formula, space group, theory, remark, enthalpy of mixing ΔH_mix from the Cmcm end members AgCuAu₂Sn₂ and AgNiAu₂Sn₂ [meV atom⁻¹]
Ag₂CuNiAu₄Sn₄, C2/m, LAK, doubtful: it includes the strain energy of another functional's geometry, 2.977